Calculated properties

Formula & Theory & Remark & Thermochemical onset at 0 K [eV] \\
\hline
the gas-phase dissociative ionization e⁻ + AsH(NMe2) → AsH + NMe2⁺ + 2 e⁻ & ωB97M-V//ωB97X-D3(BJ) & not checked against measurements; a ground state's spin is unsure; the ion is taken intact, though it has a lower isomer & 11.16 \\
dissociative electron ionisation of an isolated WCl$_2$Br$_3$ molecule into WClBr$_3$⁺, atomic chlorine and 2 outgoing electrons & r2SCAN-D4//ωB97X-D3(BJ) & not checked against measurements & 10.56 \\